First-principles data

amorphous In-Ga-Zn oxide (In:Ga:Zn = 1:3:6), Zn atom (neighbours O at 1.95, 2.03, 2.09, 2.09 and 2.21 Å; nearest metal Zn at 2.67 Å; 2.82 Å from the defect) at interstitial H (charge +1; as a hydroxyl; nearest metals Zn at 2.4 Å, Zn at 2.5 Å, Zn at 2.6 Å, Zn at 2.8 Å and Zn at 2.9 Å)
functional: r2SCAN
remark: such values missed their lab check; a learned potential made the glass; includes a lasting rearrangement of the glass
⁶⁷Zn quadrupolar coupling constant C_Q: 2.5 MHz
quadrupolar asymmetry parameter ηQ: 0.65

amorphous indium zinc oxide with an atomic In:Zn ratio of 1:2, Zn atom (bonded to 4 O; 3.35 Å from the defect) at an O vacancy (charge +2; the missing O was bonded to 1 In and 3 Zn; nearest metals In at 2.3 Å, Zn at 2.4 Å, Zn at 2.5 Å, Zn at 2.7 Å and Zn at 3.3 Å)
functional: HSE06 on r2SCAN geometries
remark: such values missed their lab check; a learned potential made the glass
⁶⁷Zn quadrupolar coupling constant C_Q: -17.4 MHz

a-In–Ga–Zn–O with cation ratio In:Ga:Zn = 1:1:2, Zn atom (bonded to 4 O; 3.93 Å from the defect) at an O vacancy (charge 0; the missing O was bonded to 1 In, 1 Ga and 2 Zn; nearest metals Ga at 1.7 Å, Zn at 1.7 Å, In at 1.8 Å, Zn at 2.3 Å and In at 3.4 Å)
functional: HSE06 on r2SCAN geometries
remark: such values missed their lab check; a learned potential made the glass
⁶⁷Zn quadrupolar coupling constant C_Q: -15.4 MHz

amorphous InGaZnO4, Zn atom (bonded to 4 O; 3.51 Å from the defect) at an O vacancy (charge +2; the missing O was bonded to 1 Ga and 2 Zn; nearest metals Zn at 2.2 Å, Ga at 2.5 Å, Zn at 2.8 Å, Ga at 3.1 Å and Ga at 3.5 Å)
functional: HSE06 on r2SCAN geometries
remark: such values missed their lab check; a learned potential made the glass
⁶⁷Zn quadrupolar coupling constant C_Q: 22.9 MHz